Ga8 Mg1 Ni6 in #148 | DFT (PBEsol) | D(E) averaged from about 0.4 eV below to about 0.4 eV above EF 0.334 states/eV per atom | Voigt–Reuss–Hill shear modulus 67.81 GPa | E_VRH 173.8 GPa | C11 212.4 GPa | C12 89.09 GPa | C13 74.26 GPa
Ag1 Au4 Sn3 Sr2 in #115, neutral Au_Sn (4-fold site), 30 atoms per supercell | DFT (PBEsol) | D(E) averaged from about 0.4 eV below to about 0.4 eV above EF 0.404 states/eV per atom
Ir1 La2 Pt3 Si4 in #115 | HSE06 hybrid DFT | D(E) averaged from about 0.4 eV below to about 0.4 eV above EF 0.374 states/eV per atom
Lu5Si3 in P63/mcm, As substituting for Si, 16.7% As | HSE06 hybrid DFT | D(E) averaged from about 0.4 eV below to about 0.4 eV above EF 0.402 states/eV per atom
MoP2 in Cmc21, V substituting for Mo, 1 in 12 | HSE12 | D(E) averaged from about 0.4 eV below to about 0.4 eV above EF 0.142 states/eV per atom
Te1 Ti2 in #139, Pb_Ti, 1-in-18 replacement | rev-vdW-DF2 | D(E) averaged from about 0.4 eV below to about 0.4 eV above EF 0.975 states/eV per atom
Ir1 O4 Ru1 in #109 | r²SCAN+rVV10 | D(E) averaged from about 0.4 eV below to about 0.4 eV above EF 0.450 states/eV per atom
CaScIn6 in P4/mmm, neutral Ca interstitial, 32-atom cell | DFT (PBEsol) | D(E) averaged from about 0.4 eV below to about 0.4 eV above EF 0.487 states/eV per atom
BaCu in R-3m, neutral Cu vacancy, 28-atom cell | HSE12 (remark: doubtful: the average over energy may be far from the value at the Fermi level itself, and can even change the other way) | D(E) averaged from about 0.4 eV below to about 0.4 eV above EF 0.606 states/eV per atom
Ag3 Pd1 in #194, neutral Pd_Ag, 24 atoms per supercell | HLE17 (remark: doubtful) | D(E) averaged from about 0.4 eV below to about 0.4 eV above EF 0.258 states/eV per atom
Hf2 Si1 in #140, Ir_Si, 1-in-8 replacement | DFT (PBEsol) | D(E) averaged from about 0.4 eV below to about 0.4 eV above EF 0.679 states/eV per atom
Ag5 Bi1 Te6 in #12, neutral V_Te (site 2 of 2), 36 atoms per supercell | r2SCAN meta-GGA (remark: doubtful: the cells may differ in a second way, such as a distortion that only some of them made, so their differences needn't come from the stated change) | D(E) averaged from about 0.4 eV below to about 0.4 eV above EF 0.471 states/eV per atom
F3 Pd1 Tl1 in #221, Hg_Tl, 1-in-8 replacement | r²SCAN+SOC | D(E) averaged from about 0.4 eV below to about 0.4 eV above EF 0.314 states/eV per atom
Al1 Co2 Cu2 Ga1 Ti2 in #115, neutral V_Ti (site 1 of 2), 32 atoms per supercell | HSE06 hybrid DFT | D(E) averaged from about 0.4 eV below to about 0.4 eV above EF 0.543 states/eV per atom
Fe8 Zn1 in #139 | HSE06 hybrid DFT | D(E) averaged from about 0.4 eV below to about 0.4 eV above EF 0.399 states/eV per atom | spin polarization near the Fermi level -43.67 % | largest on-site spin moment 2.962 μ_B
C1 Si3 in #164, neutral V_Si (next to 4 Si), 32 atoms per supercell | DFT (PBEsol) | D(E) averaged from about 0.4 eV below to about 0.4 eV above EF 0.199 states/eV per atom
Co1 H6 K2 Mg1 in #147, neutral H_i, 30 atoms per supercell | HSE06 hybrid DFT | D(E) averaged from about 0.4 eV below to about 0.4 eV above EF 0.160 states/eV per atom
A15 Nb3Ge, Cd_Nb, 1-in-24 replacement | DFT (PBEsol) | D(E) averaged from about 0.4 eV below to about 0.4 eV above EF 0.877 states/eV per atom
C2 Te1 Y4 in #11, neutral V_Te, 28 atoms per supercell | DFT (PBEsol) | D(E) averaged from about 0.4 eV below to about 0.4 eV above EF 0.607 states/eV per atom
Ni, W_Ni, 6.25% W substitution | PBEsol+SOC | D(E) averaged from about 0.4 eV below to about 0.4 eV above EF 1.571 states/eV per atom | total magnetic moment per cell 4.167 μ_B | largest on-site spin moment 0.367 μ_B | largest orbital moment magnitude on any atom 0.041 μ_B
Cu1 Pt9 Sn2 in #123, Au_Pt (site 4 of 4), 1-in-18 replacement | r²SCAN+SOC | D(E) averaged from about 0.4 eV below to about 0.4 eV above EF 0.654 states/eV per atom
C1 N5 Nb4 V2 in #156 | HSE06 hybrid DFT | D(E) averaged from about 0.4 eV below to about 0.4 eV above EF 0.231 states/eV per atom
Ag1 Hf2 S4 in #227 | DFT (PBEsol) | D(E) averaged from about 0.4 eV below to about 0.4 eV above EF 0.373 states/eV per atom | Voigt–Reuss–Hill shear modulus 21.73 GPa | E_VRH 60.44 GPa | C11 115.0 GPa | C12 80.89 GPa | C44 25.57 GPa
A15 Mo3Al in Pm-3n, Zn substituting for Mo, 1 in 24 | r²SCAN+D3(BJ)-ATM | D(E) averaged from about 0.4 eV below to about 0.4 eV above EF 0.490 states/eV per atom